Calculated properties

crystal  space group  case  method  remark  result
LuCoGe$_2$  Cmcm  r2SCAN structure, axes a < c < b  LAK  -  ballistic conductance per area (across the (111) plane) 0.671 ×10¹⁵ S/m²
homogeneous gas reaction SiCl(CH$_3$)$_3$ + SiH$_2$ → CH$_3$SiH$_2$SiCl(CH$_3$)CH$_3$ (bond insertion)  -  -  PW6B95-D3(BJ)//ωB97X-D3(BJ)  -  reaction enthalpy at 298 K -218.4 kJ/mol
an isolated pair of neutral Ar and Os atoms  -  lowest electronic state found, relative to the separate atoms  scalar-relativistic Hartree-Fock  not checked against measurements  interaction energy (0.3 Å apart) 7912.8 eV; interaction energy (0.35 Å apart) 5299.6 eV; interaction energy (0.4 Å apart) 3661.2 eV; interaction energy (0.45 Å apart) 2577.2 eV; interaction energy (0.5 Å apart) 1855.4 eV; interaction energy (0.6 Å apart) 1030.9 eV
α-cristobalite SiO2(101) with 4.9 Si-H per nm²  -  recoil ejection of H from the surface, kick along the outward normal to the H atom, which has 1 H-Si bond to the surface and is outermost, 1.63 nm² cell at 0 K  r2SCAN molecular dynamics  not checked against measurements  threshold recoil energy 4.40 eV; ratio of the threshold recoil energy to the frozen-atom removal energy 1.03